DFT results

Formula	Symmetry	System	Method	Result
VRh$_{5}$Te$_{2}$S$_{2}$	#99	-	r²SCAN+rVV10	energy of formation -0.34 eV per atom
Rh/Rh(100) at 600 K and 0.05 ML/s	-	-	PBE hop and exchange barriers with kinetic Monte Carlo	atoms swapped into the seed 0.0 %
shandite-type Tl$_{2}$Pd$_{3}$S$_{2}$	-	-	r²SCAN+rVV10	net moment 0.00 μB per atom
nickel platinum germanide (NiPtGe)	#129	(101) surface, no spin	r2SCAN	work function 4.85 eV
calcium gold arsenide (CaAuAs)	#194	-	PBE	energy of formation -0.88 eV per atom
(001)-oriented intermetallic CsLa$_{6}$Bi$_{3}$ surface	#139	-	PBE	work function 1.86 eV
potassium zinc oxide (K$_{2}$ZnO$_{2}$)	#72	N-for-O substitution (N$_{O}$)	the study of a defect (r²SCAN+rVV10, against HSE06's band edges)	defect's formation energy in mid-gap, under the growth that favours it 2.05 eV
calcium yttrium copper silicide (CaY$_{2}$Cu$_{3}$Si$_{3}$)	#156	-	r2SCAN	density 4.75 g/cm³; energy above competing phases 10 meV/atom; cohesive energy 4.64 eV/atom; states at Fermi level 0.32 per eV per atom